DFT results

r²SCAN predicts that Cr2V3S4 (Cm) has a ΔE$_{f}$ of -0.91 eV per atom. r2SCAN+rVV10 predicts that Bi2VTe5 (P-3m1) has an atomic volume of 31.8 Å3/atom. r²SCAN gives Ca$_{2}$Al$_{5}$F$_{19}$ (C2/m, monoclinic) a ΔE$_{f}$ of -3.93 eV per atom. r2SCAN+rVV10 predicts that Nb$_{2}$MoTe$_{4}$ (P6$_{1}$, hexagonal) has a magnetic moment of 0.00 μB/atom. r2SCAN+U gives orthorhombic TlFeO(CO3) (Pbcm) a ΔE$_{f}$ of -1.44 eV per atom. r²SCAN gives RbBeSb (Cmce, orthorhombic) a density of 3.40 g cm⁻³, an energy above the convex hull of competing phases of 243 meV/atom and a cohesive energy of 2.51 eV per atom. r²SCAN predicts that CoZnGa (Pmmm, orthorhombic) has a density of 7.31 g cm⁻³, a cohesive energy of 3.16 eV per atom and a density of states at the Fermi level of 0.253 per eV per atom. r²SCAN predicts that Au$_{6}$AlSi (P-1, triclinic) has a ΔE$_{f}$ of -0.09 eV per atom.